1. In3AsTe2 in P-3m1, spin-orbit: if heavy: Ziman's formula (on r2SCAN's electron-phonon coupling, with PBEsol's spin-orbit correction) rise of the phonon-limited resistivity with temperature at 300 K in r2SCAN, with any correction for spin-orbit coupling 0.345 % per K
2. CsTi4Ge4Te4 in Cmmm, spin-orbit: if heavy: Ziman's formula (on r2SCAN's electron-phonon coupling, with PBEsol's spin-orbit correction) rise of the phonon-limited resistivity with temperature at 300 K in r2SCAN, with any correction for spin-orbit coupling 0.378 % per K
3. Li2PtSi in F-43m, spin-orbit: if heavy: Ziman's formula (on r2SCAN's electron-phonon coupling, with PBEsol's spin-orbit correction) rise of the phonon-limited resistivity with temperature at 300 K in r2SCAN, with any correction for spin-orbit coupling 0.382 % per K
4. Lu₄SiAsSe₂ in P2/m, spin-orbit: if heavy: Ziman's formula (on r2SCAN's electron-phonon coupling, with PBEsol's spin-orbit correction) rise of the phonon-limited resistivity with temperature at 300 K in r2SCAN, with any correction for spin-orbit coupling 0.360 % per K
5. Cs₃In₆Sb₂As₄ in Immm, spin-orbit: if heavy: Ziman's formula (on r2SCAN's electron-phonon coupling, with PBEsol's spin-orbit correction) rise of the phonon-limited resistivity with temperature at 300 K in r2SCAN, with any correction for spin-orbit coupling 0.341 % per K
6. La2ThH6 in I4/mmm: Ziman's formula (on r2SCAN's electron-phonon coupling, with PBEsol's spin-orbit correction) rise of the phonon-limited resistivity with temperature at 300 K in r2SCAN, with any correction for spin-orbit coupling 0.399 % per K
7. Hf₂B₂N in R-3m, spin-orbit: if heavy: Ziman's formula (on r2SCAN's electron-phonon coupling, with PBEsol's spin-orbit correction) rise of the phonon-limited resistivity with temperature at 300 K in r2SCAN, with any correction for spin-orbit coupling 0.456 % per K
8. Hf₃B₂N₂ in R-3m, spin-orbit: if heavy: Ziman's formula (on r2SCAN's electron-phonon coupling, with PBEsol's spin-orbit correction) rise of the phonon-limited resistivity with temperature at 300 K in r2SCAN, with any correction for spin-orbit coupling 0.448 % per K
9. OsIr₃Al₄ in R-3m: Ziman's formula (on r2SCAN's electron-phonon coupling, with PBEsol's spin-orbit correction) rise of the phonon-limited resistivity with temperature at 300 K in r2SCAN, with any correction for spin-orbit coupling 0.402 % per K
10. Ac₄InTe₃ in Pm-3m: Ziman's formula (on r2SCAN's electron-phonon coupling, with PBEsol's spin-orbit correction) rise of the phonon-limited resistivity with temperature at 300 K in r2SCAN, with any correction for spin-orbit coupling 0.342 % per K